Calculated properties

When Be3ZnO4 (I-42m) is calculated with r2SCAN, the C11 is 312 GPa, the C12 is 150 GPa, the C13 is 155 GPa, the C33 is 275 GPa, the C44 is 156 GPa and the C66 is 155 GPa.
When SmKGeSe4 (P2_1) is calculated with r2SCAN+rVV10, the b-axis hole effective mass is 0.28 mₑ, the hole effective mass at 7° from the a axis is 3.1 mₑ and the hole effective mass at 7° from the c* axis is 8.7 mₑ.
When YCeNa2Se4 (P2/m) is calculated with r2SCAN+rVV10, the E above hull is 6 meV per atom, the cohesion energy is 4.69 eV atom⁻¹ and the crystal density is 4.67 g/cm^3.
When KBeInF6 (P21/m) is calculated with r2SCAN shifted to the HSE06 gap, the refractive index n at 38° from [100] (λ = 589 nm) is 1.46, the refractive index n for 589 nm light polarised at 15° to the c axis is 1.47 and the b-axis refractive index at 589 nm is 1.48.
When YAlSe3 (Pm) is calculated with r2SCAN+rVV10, the ratio of bulk modulus to shear modulus is 1.74, the compressional wave velocity is 3.69 km s⁻¹, the transverse sound velocity is 2.10 km s⁻¹, the mean sound velocity vm is 2.34 km s⁻¹, the Debye characteristic temperature is 230 K and the minimum lattice thermal conductivity is 0.48 W/(m·K).
When AuAgPd2 (Imma) is calculated with r2SCAN, the ΔHf is -0.1 eV atom⁻¹.
We ran r2SCAN on InYb2Ge2 (P4/mbm) and found that its Yb 5d contribution to N(EF) in states per eV per Yb atom is 0.37, its Yb 4f contribution to N(EF) in states per eV per Yb atom is 1.37, its In 5s contribution to N(EF) in states per eV per In atom is 0.041, its In 5p contribution to N(EF) in states per eV per In atom is 0.21, its Ge 4s contribution to N(EF) in states per eV per Ge atom is 0.021 and its Ge 4p contribution to N(EF) in states per eV per Ge atom is 0.29.
We ran r2SCAN+rVV10 on PdO2 (Cmce) and found that its hole density-of-states effective mass is 10 mₑ, its effective density of states in the valence band at 300 K is 8.1e+20 cm⁻³ and its energy separation between the two highest valence bands is 0.00 eV.
When Sr2Pt5B4 (C2/m) is calculated with r2SCAN, the Bader volume averaged over Sr sites is 17.5 Å3, the Bader volume averaged over Pt sites is 20.4 Å3 and the Bader volume averaged over B sites is 8.3 Å3.
We ran r2SCAN+U on V4O7F5 (P1) and found that its volume is 13 Å3/atom.
We ran r2SCAN on NiAlSi (Pnma) and found that its avg. Bader charge (Ni) is -2.01 e, its avg. Bader charge (Al) is 1.99 e and its avg. Bader charge (Si) is 0.02 e.
When AlGa2Ag6 (P-1) is calculated with r2SCAN, the ħω_p (intraband, unscreened) is 6.92 eV, the smallest principal Drude plasma energy ħω_p is 6.20 eV, the lowest-energy plasmon is 9.51 eV, the −ε1/ε2 at 633 nm is 0.91, the solar absorptance of an opaque sample is 22 % and the visible light transmittance of a 10 nm film is 21 %.